Q: What does HSE06 on r2SCAN geometries give for interstitial molybdenum atom at a 90° Shockley partial dislocation in silicon (Si) in Fd-3m (Burgers vector 1/6⟨112⟩, line along ⟨110⟩, glide plane (111), core structure: glide set, with the double-period reconstruction, one defect per 15.4 Å of line) (remark: the same calculation in r2SCAN missed its lab check)?
A: The defect–dislocation binding energy at E_F = E_V + 0.09 eV, positive for attraction is 0.37 eV and the defect–dislocation binding energy at E_F = E_V + 0.97 eV, positive for attraction is 0.37 eV.